Formula & System & Functional & Remark & Insertion energy at the most favorable site (from the gas phase, negative when bound, median across 5 cells) [eV] \\
\hline
TiSi2O6 glass & one Cl2 molecule & PBE0-D3(BJ) on r2SCAN+rVV10 geometries & not checked against measurements; a learned potential made the glass; for the intact gas, which may also react with the glass; in some cells counted from a lower form of the glass & -0.52 \\